[HSE06] Zn3BeSe4 in I-42m: computed band gap = 2.98 eV
[r2SCANh] Bi7In8GaO24 in P1: computed band gap = 3.86 eV
[r2SCANh] Zn15PdO16 in Cm: computed band gap = 1.49 eV
[HSE06] Ba3In2O5Te in P4/mmm: computed band gap = 0.70 eV
[HSE06] SrCaSmBiO6 in Pc (remark: 4f levels left out): computed band gap = 3.99 eV
[DD-RSH-CAM with spin-orbit coupling] cubic double perovskite barium zinc tungstate: computed band gap = 5.51 eV
[HSE06] PrTi6As7O24 in P1 (remark: 4f levels left out): computed band gap = 3.34 eV
[HSE06] ZnInGaO4 in Cmcm: computed band gap = 2.74 eV [observed: ZnInGaO4 (R-3m): band gap = 3.5 eV (single crystal)]
[r2SCANh] ZnV3O7 in Pnma: computed band gap = 2.59 eV
[HSE06] Cu2CdGeTeS3 in Cm: computed band gap = 1.26 eV
[HSE06] Bi16Ti15SiO56 in P-1: computed band gap = 3.78 eV
[r2SCAN] ZrIrAl in Amm2: computed band gap = 0.00 eV
[HSE06] Zr3TlC2 in P63/mmc: computed band gap = 0.00 eV
[HSEsol] Ge38Sb7NI8 in R3: computed band gap = 1.41 eV
[HSE06] SrO2 in Immm: computed band gap = 4.29 eV
[r2SCAN] UPt2Ga in P63/mmc: computed band gap = 0.00 eV